Computed values

trigonal PbCu2SrSb2 in P-3m1, trigonal / DFT-LDA / density of states within about 0.2 eV of the Fermi level: 0.186 states/eV per atom / shear modulus (Hill average): 33.15 GPa / Young's modulus (Hill average): 84.82 GPa / elastic constant C11: 127.3 GPa / elastic constant C12: 58.40 GPa / elastic constant C13: 42.28 GPa
1T-TiTe2 in P-3m1, trigonal / DFT-LDA / density of states within about 0.2 eV of the Fermi level: 0.479 states/eV per atom / mean Fermi velocity: 4.662 10⁵ m/s
orthorhombic Ru2La2MgLiSi4 in C222, orthorhombic, +3% biaxial strain in the (001) plane, other dimensions held / HSE / density of states within about 0.2 eV of the Fermi level: 0.563 states/eV per atom / energy relative to the unstrained cell: 23.03 meV/atom / mean in-plane stress, positive in tension: 6.217 GPa
tetragonal CrV4CN4 in I4mm, tetragonal, on the lattice of Ti4CrCN4 / GGA-PBEsol (remark: doubtful) / density of states within about 0.2 eV of the Fermi level: 0.683 states/eV per atom / spin polarisation near the Fermi level: -13.32 % / largest spin moment on one atom: 2.264 μB
D019 Ir3Mo, -0.5% biaxial strain in the (0001) plane / BLYP (remark: doubtful: the average over energy may be far from the value at the Fermi level itself, and can even change the other way) / density of states within about 0.2 eV of the Fermi level: 0.626 states/eV per atom
Nb3MoRu2 in P4/mmm, -1.5% uniaxial strain along [001] / MS0 (remark: doubtful: the k-mesh, or the interpolation on it, may be too coarse) / density of states within about 0.2 eV of the Fermi level: 0.704 states/eV per atom
Y3RhAgPdGa3 in P-6 / r²SCAN / density of states within about 0.2 eV of the Fermi level: 0.764 states/eV per atom
orthorhombic NiPtIrSi3 in Pmm2, orthorhombic / HSE / density of states within about 0.2 eV of the Fermi level: 0.264 states/eV per atom
LaPtPb2Si in I4mm, -1.2% uniaxial strain along [110] / LAK / density of states within about 0.2 eV of the Fermi level: 0.274 states/eV per atom
AgSnGe2Te4 in P2/m, -0.75% uniaxial strain along [010] / GGA-PBEsol / density of states within about 0.2 eV of the Fermi level: 0.422 states/eV per atom / energy relative to the unstrained cell: 0.287 meV/atom / uniaxial stress, positive in tension: -0.444 GPa
orthorhombic CoPtMo in Cmmm, orthorhombic / HSE / density of states within about 0.2 eV of the Fermi level: 0.682 states/eV per atom
rhombohedral CuCd4O5 in R3m, rhombohedral, at 8 GPa / r²SCAN / density of states within about 0.2 eV of the Fermi level: 0.242 states/eV per atom / spin polarisation near the Fermi level: -88.30 % / largest spin moment on one atom: 0.610 μB
hexagonal GaZr6P2 in P-62m, hexagonal / MVS / density of states within about 0.2 eV of the Fermi level: 0.265 states/eV per atom
trigonal Ni2PtCo6 in P-3m1, trigonal / HISS (remark: doubtful: the run may have ended in a false, metastable or unconverged electronic or spin state) / density of states within about 0.2 eV of the Fermi level: 0.285 states/eV per atom / spin polarisation near the Fermi level: -22.33 % / largest spin moment on one atom: 2.391 μB
monoclinic W3SSe5 in Cm, monoclinic / GFN1-xTB (tight binding) (remark: doubtful: it relaxed to a cell whose proportions differ from the given one's by over 8%) / density of states within about 0.2 eV of the Fermi level: 0.334 states/eV per atom
hexagonal In3PtPd2Ti3 in P-62m, hexagonal / HSE / density of states within about 0.2 eV of the Fermi level: 0.266 states/eV per atom / spin polarisation near the Fermi level: 8.60 % / largest spin moment on one atom: 0.726 μB
orthorhombic Co3GeSi in Cmcm, orthorhombic, -1.6% biaxial strain in the (001) plane / WC / density of states within about 0.2 eV of the Fermi level: 0.581 states/eV per atom / spin polarisation near the Fermi level: -7.77 % / largest spin moment on one atom: 0.543 μB
trigonal NbSSe in P3m1, trigonal, on the lattice of MoSSe / DFT-LDA / density of states within about 0.2 eV of the Fermi level: 0.918 states/eV per atom
NbPt in P2/m / mBEEF / density of states within about 0.2 eV of the Fermi level: 0.500 states/eV per atom
cubic Au3AsSe4 in P-43m, cubic / r²SCAN / density of states within about 0.2 eV of the Fermi level: 0.531 states/eV per atom
tetragonal Cu2Ni5V in I4/mmm, tetragonal, +1.2% biaxial strain in the (001) plane / GGA-PBEsol / density of states within about 0.2 eV of the Fermi level: 0.676 states/eV per atom / energy relative to the unstrained cell: 1.913 meV/atom / mean in-plane stress, positive in tension: 2.417 GPa
trigonal Pt7Rh2 in P-31m, trigonal / BLYP / density of states within about 0.2 eV of the Fermi level: 1.848 states/eV per atom
monoclinic Nb4Sc in C2/m, monoclinic / HSE / density of states within about 0.2 eV of the Fermi level: 1.048 states/eV per atom
Ba2OsP2 in I4/mmm, at 3 GPa / r²SCAN / density of states within about 0.2 eV of the Fermi level: 0.431 states/eV per atom / spin polarisation near the Fermi level: -42.68 % / largest spin moment on one atom: 0.391 μB
orthorhombic WSb2 in Pnnm, orthorhombic / WC / density of states within about 0.2 eV of the Fermi level: 0.836 states/eV per atom
orthorhombic CuCoPt4Ru2 in C222, orthorhombic / r²SCAN / density of states within about 0.2 eV of the Fermi level: 0.897 states/eV per atom / spin polarisation near the Fermi level: 6.69 % / largest spin moment on one atom: 2.060 μB
rhombohedral SnCd3SeTe3 in R3m, rhombohedral, on the lattice of Mg3SnSeTe3 / optB88-vdW / density of states within about 0.2 eV of the Fermi level: 0.201 states/eV per atom
orthorhombic MgZnBa2 in Imm2, orthorhombic, on the lattice of Ba2ZnAl / r2SCAN+SOC (remark: doubtful) / density of states within about 0.2 eV of the Fermi level: 0.940 states/eV per atom
tetragonal TaVSi in I4/mmm, tetragonal, on the lattice of ZrTaSi / DFT-LDA / density of states within about 0.2 eV of the Fermi level: 1.115 states/eV per atom
monoclinic Ti2TaSe6 in C2/m, monoclinic, -3.6% biaxial strain in the (001) plane / rVV10 / density of states within about 0.2 eV of the Fermi level: 0.468 states/eV per atom / energy relative to the unstrained cell: 11.96 meV/atom / mean in-plane stress, positive in tension: -2.114 GPa
orthorhombic Co2Ru2NbAl in Imm2, orthorhombic / GGA-PBEsol / density of states within about 0.2 eV of the Fermi level: 1.002 states/eV per atom
Ca2HfNb3Ir4 in C222, at 6 GPa / MGGAC / density of states within about 0.2 eV of the Fermi level: 0.352 states/eV per atom